Computed values

Task: estimate the r2SCAN, from the Fermi surface result for Ca2Rh3Ge (space group R-3m).
Answer: mean plasma frequency 4.21 eV

Task: estimate the r2SCAN+rVV10, from the Fermi surface result for Th5Ge4Te (space group Immm).
Answer: mean plasma frequency 3.13 eV

Q: What does r2SCAN, from the Fermi surface give for MnCo2Ga4 (space group R-3m)?
A: The mean plasma frequency is 4.13 eV.

Task: estimate the r2SCAN+rVV10, from the Fermi surface result for SrRh4Sb2 (space group I4/mcm).
Answer: mean plasma frequency 2.29 eV

Q: What does r2SCAN, from the Fermi surface give for Li4SrPt (space group Pmma)?
A: The mean plasma frequency is 3.59 eV.

Task: estimate the r2SCAN, from the Fermi surface result for HfZrSb (space group P4/nmm).
Answer: mean plasma frequency 3.89 eV

Q: What does r2SCAN, from the Fermi surface give for Sc2PdGe (space group Fm-3m)?
A: The mean plasma frequency is 4.19 eV.

Task: estimate the r2SCAN, from the Fermi surface result for YTa2N4 (space group Cmcm).
Answer: mean plasma frequency 2.83 eV